Crystal; Space group; Case; Functional; Density of states within about 0.4 eV of the Fermi level [states/eV per atom]
TaNbRu6; I4/mmm; -; HSE06 hybrid DFT; 0.856
CaYPt4Sn2; P-6m2; Au substituting for Pt (next to 3 Ca, 4 Pt, 3 Sn and 1 Y), 1 in 16; HSEsol; 0.381